Crystal; Space group; System; Functional; Remark; Result
F⁻ formation from gaseous ClO3F by electron-induced ion-pair dissociation, leaving ClO3⁺; -; -; r²SCAN-D4//ωB97X-D3(BJ); not checked against measurements; thermochemical threshold Eth(0 K) 10.42 eV
otherwise unpassivated Al0.5Ga0.5As(110) surface; -; reaction H* + H* → H2(g) (recombinative desorption) at two bonded surface atoms (Ga-H and As-H), lateral cell area of 1.36 nm²; RPBE//r²SCAN+rVV10; "r2SCAN+rVV10 missed its lab check on barriers; a higher saddle may lie on the way; one random arrangement of the alloy"; "energy barrier 1.27 eV; reverse barrier from the adsorbed products 1.38 eV"
an extra Sn atom in amorphous Ta50C25N25; -; relaxed from the largest voids, mean over sites; RPBE on r²SCAN geometries; "not checked against measurements; a learned potential made the glass; the glass settled further at some sites"; E_sol (ref. bulk Sn) 2.21 eV
monoclinic gallium oxide; -; pair made of N substituting for O and a vacancy on the O sublattice, charge 0, spin 1/2, on the O site with 3 Ga at a mean 1.91 Å and the O site with 4 Ga at a mean 2.01 Å, about Cs symmetry, nucleus: O with 4 Ga at 1.88 to 2.07 Å, 1.88 Å from the atom with the most spin; DD-PBE0 on HSE06 geometries; this charge is never the stable one; "¹⁷O isotropic hyperfine coupling constant -39.0 MHz; anisotropic ¹⁷O hyperfine coupling constant b (A∥ = a + 2b) -7.15 MHz; oxygen-17 quadrupole coupling constant (QCC) -2.39 MHz; spin density integrated over the atom's Voronoi cell 0.043 electrons"
α-cristobalite SiO2(101) with 4.9 single Si-OH groups per nm²; -; "reaction O-Sn(NMe2)3* + OH → O-Sn(NMe2)2(NMeCH2)* + H2O (hydrogen abstraction by a radical; following O-H* + Sn(NMe2)4 → O-Sn(NMe2)3* + HNMe2; the grafted Sn is bonded to one O of the surface), lateral cell area of 1.63 nm²"; RPBE//r²SCAN+rVV10; "not checked against measurements; depends on whether the radical takes a hydrogen bond"; "saddle-point energy relative to the separated reactants -1.01 eV; reverse barrier from the adsorbed products 0.34 eV"
C-type yttrium oxide; -; Ti substituting for Y, charge +1, on the Y site with 6 O at 2.28 Å, atom: Y with 6 O at 2.24 to 2.37 Å, 3.5 Å from the defect; r²SCAN ΔSCF; such values missed their lab check, which had only other elements; "Y 3d core-level shift relative to the same site in the perfect crystal 0.37 eV; Y 3d core-level shift with respect to the site-averaged pristine bulk value 0.35 eV; initial-state Y 3d binding-energy shift with respect to the corresponding site in the pristine crystal 0.40 eV; final-state contribution to the Y 3d core-level shift relative to the same site in the perfect crystal -0.03 eV"
bixbyite indium oxide; -; pair made of N substituting for O and Si substituting for In, charge +3, C1 symmetry, atom: the defect's N, with 1 O and 1 Si as neighbours; r²SCAN; -; O–N–Si bond angle 105 °
interstitial O2 molecule in amorphous In-Ga-Zn oxide (In:Ga:Zn = 4:2:3); -; EF at CBM, vs. O2(g), site bordering a void, molecular O2 with S = 1 for q = 0, one O without metal bonds, the other with O–In bond length 2.59 Å; r²SCAN; "a learned potential made the glass; not checked against measurements, and a related check on crystals missed; without dispersion; one site in one model"; "E_f (q = 0) 0.60 eV; E_f (q = -2) -0.30 eV"
reaction WH2(Cp)* → WH(Cp)* + H* on W(110); -; -; harmonic transition-state theory on rev-vdW-DF2; this method missed its lab check on barriers; "log10(kf/s⁻¹) at 200 °C 11.3; log10(kf/s⁻¹) at 300 °C 11.6; log10(kf/s⁻¹) at 400 °C 11.8; log10 of the site-normalized backward rate constant in s⁻¹ at unit coverages, 300 °C 10.2"
MoF6 adsorbed on the Mo(110) surface; -; -; rev-vdW-DF2; an adsorbed state has a lower form, perhaps behind a barrier; "shortest adsorbate-surface Mo-Mo bond length 3.34 Å; nearest surface Mo distance from adsorbate F 2.04 Å; maximum Mo-F bond length within the adsorbate 2.07 Å"
monoclinic HfO2; P21/c; Co on Hf's site, net spin 2 μB at charge +1 and 3 μB at charge 0, in a metastable form at charge 0; r²SCAN; "the same atoms are lower as another defect; the spin is unsure; a lower electronic state was found; such values missed their lab check"; "ħω_eff, charge state q = +1, along the +1/0 configuration coordinate 30 meV; Franck–Condon shift dFC in charge state 0, from the geometry of charge state +1 1.11 eV; Huang–Rhys factor in charge state 0, starting from the geometry of charge state +1 30; ħω_eff, charge state q = 0, along the +1/0 configuration coordinate 31 meV"
Si(111):H with one H per top Si; -; etch step (*Si)GeF3 + HF(g) + H2O(g) → *SiH + GeF4(g) + H2O(g) (HF breaking the last Ge-Si back bond, with H2O as the proton's relay), A = 1.15 nm² per surface cell; RPBE//r²SCAN+rVV10; r2SCAN+rVV10 missed its lab check on barriers; "intrinsic activation energy (relative to the adsorbed reactant) 2.31 eV; transition-state energy vs. reactants at infinite separation 1.96 eV; reverse barrier from the adsorbed products 1.76 eV"